Calculated properties

Q: What does r2SCAN+rVV10 shifted to the HSE06 gap give for C6H6FeN3O2S (space group P-1)?
A: The RI at 589 nm (vibration direction 7° from b) is 1.90, the n at 589 nm along the indicatrix axis 36° from the crystallographic c axis is 2.62 and the refractive index at 589 nm for light polarized at 38° to a is 2.69.